Simulation summary

When Sr2ZrCAs4 (space group C2/m) is calculated with DFT-PBE, the mean As-site bond distance (CN = 2) is 2.657 Å.